DFT results

PBEsol run on Al1 Lu1 O6 Y2 (R-3), +2% equibiaxial strain in (10-10) finished: calculated band gap = 4.08 eV